Computed values

* B1 HfN: r²SCAN0 E_f -1.9 eV atom⁻¹; vs measured: formation enthalpy = -369.4 kJ/mol (NaCl type)
* Tl6SI4 (#128): PBE0 calculated energy band gap 3.0 eV; vs measured: band gap = 2.1 eV